Simulation summary

optB88-vdW//rev-vdW-DF2 predicts that the reaction Rh(MeCp)* + H* → Rh* + MeCpH* on Rh(100) (MeCpH: 1-methylcyclopentadiene) (remark: the same calculation in rev-vdW-DF2 missed its lab check; a ligand is bound by another atom than usual; an adsorbate's ring lies on the surface, and has nearly left its metal; the saddle is only one stage's, and another may be higher; the barrier may be far too high, as the path may not begin at the reactant's lowest pose; DFT didn't follow the whole path) has an ETS − EIS, with the reactants adsorbed separately as the initial state of 1.41 eV. RPBE//rev-vdW-DF2 gives the reaction Al(CH3CH(CH2)CH3)2* + RuCl2(CO)3* → Al(CH3CH(CH2)CH3)2Cl* + RuCl(CO)3* on Al/Ru-terminated RuAl(110) (remark: the saddle has no imaginary mode on a rigid slab) an ETS − EIS, with the reactants adsorbed separately as the initial state of 0.40 eV.